Computed values

When Y5C (No. 12) is calculated with DFT-r2SCAN, the E_form is -0.2 eV/atom.
When YBiS3 (C2) (no spin) is calculated with r2SCAN+rVV10, the E_form is -1.4 eV/atom.
When MnFeO2(OH) (No. 61) is calculated with r2SCAN+U+rVV10, the E_form is -1.6 eV/atom.
When Ti6CuGa (P4/mmm) is calculated with DFT-r2SCAN, the E_form is -0.2 eV/atom.
When HfVZn2 (No. 160) is calculated with DFT-r2SCAN, the E_form is -0.2 eV/atom.
We ran r2SCAN+U on NiVF4 (No. 14) and found that its E_form is -2.7 eV/atom.
We ran r2SCAN+rVV10 on Zn2TiTe4 (No. 143) and found that its E_form is -0.6 eV/atom.
When MnZn2Ga2P4 (No. 113) is calculated with r2SCAN+rVV10, the E_form is -0.4 eV/atom.
We ran DFT-HSE06 on BiRuO4 (No. 15) and found that its E_form is -1.0 eV/atom.
We ran r2SCAN+rVV10 on Ca2SnS4 (No. 65) and found that its E_form is -1.6 eV/atom.
We ran r2SCAN+rVV10 on Al2RhSe5 (No. 31) and found that its E_form is -0.8 eV/atom.
We ran r2SCAN+rVV10 on VSbF8 (No. 4) and found that its E_form is -2.8 eV/atom.
When BaFe2Ge2 (No. 139) is calculated with DFT-r2SCAN, the E_form is -0.2 eV/atom.
When iron(III) selenide (No. 59) is calculated with DFT-r2SCAN, the E_form is -0.3 eV/atom.
When MnAuGe (No. 63) is calculated with DFT-r2SCAN, the E_form is 0.0 eV/atom.
In the lab, ZnO (P63mc) shows a formation enthalpy of -350.46 kJ/mol (single crystal, 298.15 K, calorimetry). When ZnO (P63/mmc) is calculated with DFT-r2SCAN, the E_form is -1.5 eV/atom.
We ran DFT-r2SCAN on Ga5Ge2 (No. 12) and found that its E_form is 0.0 eV/atom.
When TiWB2 (No. 26) is calculated with DFT-PBEsol, the E_form is -0.8 eV/atom.
When Mn2Co4RhGa8 (No. 123) is calculated with DFT-r2SCAN, the E_form is -0.2 eV/atom.
When LiTa12O12 (No. 229) is calculated with DFT-r2SCAN, the E_form is -2.1 eV/atom.
When HfMn3Co3Ni (No. 166) is calculated with DFT-r2SCAN, the E_form is -0.3 eV/atom.
When Ca4NiO5 (No. 164) is calculated with r2SCAN+U, the E_form is -2.7 eV/atom.
When InGaO (No. 51) is calculated with DFT-r2SCAN, the E_form is -1.0 eV/atom.
We ran DFT-r2SCAN on TaSiO4 (No. 150) and found that its E_form is -2.9 eV/atom.